First-principles data

crystal; case; method; remark; initial-state O 1s binding energy relative to the average for oxygen in the defect-free film [eV]; ΔE_B(O 1s, initial state) with respect to the same site in the defect-free cell [eV]
amorphous InGaZnO₄ generated with a cooling rate of 3 K/ps; "O atom (bonded to 1 Ga and 3 Zn; 3.21 Å from the defect) at an O vacancy (charge 0; the missing O was bonded to 2 In, 1 Ga and 1 Zn; nearest metals Ga at 1.5 Å, Zn at 1.8 Å, In at 2.0 Å, In at 2.5 Å and Zn at 3.3 Å)"; r2SCAN; "not checked against measurements; a learned potential made the glass; with the core hole its sign may differ"; 0.16; -0.02